DFT-HSE06 gives an Au-for-B substitution (Au_B) in h-BN a photoluminescence linewidth at 300 K for recombination of a valence-band hole with the defect in charge state -1 of 0.51 eV. r2SCAN+rVV10 gives thiophene adsorbed on bare β-Mo2N(001) (coverage 0.69 per nm², intact) (remark: this method missed its lab check; the surface is metastable, as it has a lower form) an electronic adsorption energy ΔE_ads, exothermic negative of -2.92 eV. HSE06+rVV10 on r2SCAN+rVV10 geometries predicts that single Nb atom on freestanding 1H-phase WSe2 monolayer with two Se vacancies on opposite faces at nearest sites (remark: the same calculation in r2SCAN+rVV10 missed its lab check) has a binding strength at the deepest site, measured from the isolated atom (positive if bound) of 5.26 eV, an ETS − E_free atom for penetration through the sheet of -3.29 eV, a most favorable site energy, adatom on the perfect sheet as reference of -3.50 eV and a transition-state energy of through-layer migration, adatom on the pristine layer as reference of -1.52 eV. rev-vdW-DF2 gives the band of the Ge-Si stretch of SiH2 bonded to Cl and Ge (mixed with the motion of the slab's own bonds; one mode per cell) at the reacting site before the step SiH2Cl* → SiH* + HCl(g) (at two bonded surface atoms (Ge-SiH2Cl and Ge-H)) on otherwise H-covered Si(110) (1.3 nm² cell) (remark: not checked against measurements; less sure, as it couples to atoms that were held) an infrared band strength per cell for out-of-plane polarisation of 0.0 km/mol. DLPNO-CCSD(T)/CBS//B3LYP-D4 plus ωB97M-V/SMD solvation predicts that the aqueous oxidation of the Si-Si bond of SiH3-SiH3 (a cluster model of silicon) by HO2⁻ (3 extra explicit H2O, [etchant] = 1 M, multistep oxidation pathway) (remark: this method missed its lab check) has a relative Gibbs energy of the pre-reactive complex (25 °C, separated reactants as zero) of 31.1 kJ mol⁻¹, a G_rel of the 1st TS (forming Si–O bond, 25 °C, zero at separated reactants) of 36.1 kJ mol⁻¹, a free energy of the intermediate before bond cleavage with respect to the isolated reactants at 25 °C of 24.0 kJ mol⁻¹, a free energy of the second transition state (formation of the Si-O bond with cleavage of the Si-Si and O-O bonds) with respect to the isolated reactants at 25 °C of 43.7 kJ mol⁻¹ and a relative Gibbs energy of the post-reaction complex (25 °C, separated reactants as zero) of -514.4 kJ mol⁻¹. ωB97X-D3(BJ) gives gaseous Ru(OMe)2 (name: dimethoxoruthenium) a Ru–O distance (center to ligand) of 1.894 angstrom and an O-Ru-O bond angle of 179 deg. transition-state theory on CCSD(T)//PBE0-D3(BJ) predicts that the gas-phase reaction Hf(OEt)4 + H2S → Hf(OEt)3(SH) + EtOH (remark: not checked against measurements; the saddle lies below the separated products; the barrier from the reactants' complex may be much higher) has a log10 of the pseudo-first-order rate constant in s⁻¹ at 100 Pa of co-reactant and 200 °C of -0.8, a log10 of the pseudo-first-order rate constant in s⁻¹ at 100 Pa of co-reactant and 300 °C of -0.5 and a log10 of the pseudo-first-order rate constant in s⁻¹ at 100 Pa of co-reactant and 400 °C of -0.2. DFT-PBEsol gives antipolar orthorhombic Pbca ZrO2 with 6.25% uncompensated O vacancies on the O sites (Zr32O60 supercell, cell shape and volume relaxed to zero stress) (remark: not checked against measurements) a relative energy with respect to the ferroelectric Pca2_1 phase of -16.9 meV per formula unit. transition-state theory on RPBE with r2SCAN+rVV10's prefactor predicts that a single Mo adatom on Pt(100) (remark: the same calculation in r2SCAN+rVV10 missed its lab check on barriers; the adatom is metastable, as it's lower once it enters or rearranges the surface; the prefactor is assumed, and may be tenfold off; only a scale, as the barrier is under 3 kT) has a rate per path of the adatom exchange mechanism with a surface-layer atom at 25 °C of 4.8e+12 s⁻¹, a rate per path of the adatom exchange mechanism with a surface-layer atom at 100 °C of 4.9e+12 s⁻¹, a rate per path of the adatom exchange mechanism with a surface-layer atom at 250 °C of 5e+12 s⁻¹ and a rate per path of the adatom exchange mechanism with a surface-layer atom at 400 °C of 5e+12 s⁻¹. optB88-vdW//r2SCAN+rVV10 gives an inhibitor layer of aniline (bound by aniline → C6H6N* + H*, opening a bond of the surface) on dehydrated surface of amorphous SiO2 bearing strained, exposed Si centers and 1.4 free OH groups per square nanometer (1.45 nm² of surface per supercell) (remark: r2SCAN+rVV10 missed its lab check on layers' densities and losses; one more molecule would fit; one patch of a glass that a learned potential made; sensitive to the site; the slab has a lower form) a saturation density of molecules, until sites are exhausted or further molecules bind over 1.2 eV more weakly than the first of 1.4 molecules per nm². r2SCAN-D4//ωB97X-D3(BJ) gives the OH⁻ + TiCl2(OH) fragmentation channel in DEA to gaseous TiCl2(OH)2 (remark: not checked against measurements) a thermochemical reaction threshold ΔE(0 K) of 2.98 eV. DFT-PBEsol gives Y-doped polar orthorhombic ZrO2 (Pca2₁) with Y on 6.25% of cation sites and charge-compensating vacancies on 1.56% of O sites (film orientation (001), biaxial strain +1%, alloy model: one Zr30Y2O63 SQS, domain state: single, tensor axes: 1 = long axis, 3 = P direction from the fluorite reference) (remark: not checked against measurements) a C44 of 74 GPa, a C55 of 66 GPa and a C66 of 97 GPa. r2SCAN+rVV10//rev-vdW-DF2 predicts that SiHCH3 adsorbed on Si-terminated NbSi2(10-12) (remark: the same calculation in rev-vdW-DF2 missed its lab check) has an E_f [CH4(g)/SiH4(g)/H2(g) reference] of -0.74 eV. HSE06 ΔSCF on r2SCAN+rVV10 geometries gives a surface Ge atom (bonded to 3 Ge, and to N of the adsorbate; 0.7 Å below the adsorbate-free surface's top heavy atom) beside intact adsorbed aniline on clean Ge(100)-p(2×2) surface with asymmetric dimers (surface concentration Γ = 0.78 nm⁻²) (remark: a 3p hole stands in for the 3d one) a BE(Ge 3d5/2) relative to E_vac of the surface prior to adsorption (single-line experimental calibration) of 34.28 eV and a Ge 3d5/2 CLS relative to the substrate component of 0.45 eV. HSE06-D3(BJ)//r2SCAN+rVV10 predicts that the etch step (*N)2SiF2 + HF(g) + MeOH(g) → (*N)SiF3 + *NH + CH3OH(g) (HF breaking the Si-N back bond, with MeOH as the proton's relay; once the site has reacted with 1 HF; the site also has a dative bond to *NH2) on β-Si3N4(0001) with 6.0 × 10¹⁴ NH2/cm² and 6.0 × 10¹⁴ NH/cm² (simulation box with 1.50 nm² in-plane area) (remark: not checked against measurements) has an E(separated products) − E(separated reactants) of -0.52 eV and an energy change on forming the adsorbed products from the separated reactants of -0.99 eV. r2SCAN+rVV10 predicts that the reaction Si-O + H2O → Si-OH + H-O of one molecule with one Si-O bond in a-SiO_x with x = 1.5 (simulation cell: Si44O66) (scission of a representative 1.64 Å bond, with 4 O around the attacked silicon and 2 Si subtending 124° at the leaving oxygen) (remark: this method missed its lab check on reaction energies; the glass is a bond-switching model) has a ΔrG at 25 °C and gas partial pressures of 1 bar each of 1.19 eV, a ΔrG at 400 °C and gas partial pressures of 1 bar each of 1.81 eV and a ΔrG at 900 °C and gas partial pressures of 1 bar each of 2.59 eV. r2SCAN+rVV10 predicts that dual cation-doped m-ZrO2 (P21/c) with La on 6.25% and Ti on 3.12% of cation sites and charge-compensating vacancies on 1.56% of O sites (zero pressure, one Zr29La2TiO63 SQS) has a monoclinic cell angle of 98.6 deg and a unit-cell volume per cation site of 35.60 Å³. scalar-relativistic ωB97M-V gives an isolated pair of neutral S and As atoms (lowest electronic state found, classical scattering by the repulsive part of the potential, by centre-of-mass energy) (remark: not checked against measurements) a σm at 100 eV of 3.54 Å², a σm at 300 eV of 2.04 Å², a σm at 1000 eV of 1.03 Å² and a σm at 3000 eV of 0.488 Å². transition-state theory on r2SCAN+rVV10 predicts that the reaction Hf(OiPr)4 → C12H27HfO4* + H* (by C-H scission; Hf(OiPr)4 = tetraisopropoxohafnium) at a full inhibitor layer of (dimethylamino)trimethylsilane (bound by SiMe3(NMe2) → SiC5H14N* + ½ H2; 1.9 per nm²) on pristine Ru(0001) (A = 1.57 nm², P = 10 Pa) (remark: not checked against measurements; an unconfirmed saddle; assumes that the H is carried off; the inhibitors move aside, over an unknown barrier; with estimated vibrations) has a log10 of the net rate per site in s⁻¹ at 150 °C, ignoring competing reactions of -2.6, a log10 of the net rate per site in s⁻¹ at 250 °C, ignoring competing reactions of -3.0 and a log10 of the net rate per site in s⁻¹ at 350 °C, ignoring competing reactions of -3.3. one-shot HSE06 on r2SCAN+rVV10 orbitals and geometries gives an isolated slab with 8 metal-atom layers built from bulk ferroelectric Pca21 ZrO2 in the (110) orientation (polar axis along c, 1 H2O adsorbed on each surface per 37 Å² cell) (remark: not checked against measurements; sensitive to the arrangement of H) a change in ionization potential relative to the bare film (from the bulk VBM, averaged over both surfaces) of 0.27 eV. LAK on r2SCAN geometries predicts that P63mc ZnO containing 1.2×10²¹ cm⁻³ of Ta_Zn substitutional defects (2.78% of Zn sites) (ordered doping, neutral 3m-symmetry centers, lattice parameters constrained to undoped r2SCAN values, excluding spin-orbit coupling) (remark: not checked against measurements) has a calculated bandgap of the undoped material of 1.465 eV. ωB97M-V//ωB97X-D3(BJ) gives gaseous TiF4(PMe3) (name: tetrafluoro(trimethylphosphine)titanium) a weight of P-centered 3p orbitals in the vertical-ionization hole orbital of 51 %, a weight of F-centered 2p orbitals in the vertical-ionization hole orbital of 12 %, a weight of C-centered 2p orbitals in the vertical-ionization hole orbital of 10 %, a weight of H-centered 1s orbitals in the vertical-ionization hole orbital of 9 %, a weight of P-centered 3s orbitals in the vertical-ionization hole orbital of 7 % and a weight of Ti-centered 3d orbitals in the vertical-ionization hole orbital of 6 %. r2SCAN+rVV10 predicts that Sc-substituted GaN in the rocksalt structure (Sc cation-site fraction 58.3%) (zero pressure, one Sc28Ga20N48 SQS) has a mean atomic charge of Ga from Bader analysis of 1.67 e, a mean atomic charge of Sc from Bader analysis of 1.91 e and a mean atomic charge of N from Bader analysis of -1.81 e. r2SCAN+rVV10 gives an isolated Mo adatom on W(110) whose top layer contains Ir at a fraction of 1/4 (remark: this method missed its lab check on metal adatoms; the added element's arrangement is assumed) an adatom adsorption energy, E_ads = E(slab+atom) − E(slab) − E(atom) of -5.299 eV.